Calculated properties

[HSE06 hybrid DFT] SiO2 on Si(110), Si atom (bonded to 1 H at 1.60 Å, 1 O at 1.61 Å and 2 Si at 2.34 to 2.38 Å; bonded to the added H; 1.0 Å into the Si from the interface) at interstitial H (charge +1; 1.3 Å into the Si from the interface) in a stack (remark: one small model of the interface): net charge on Si from ground-state IAO population analysis = 0.76 e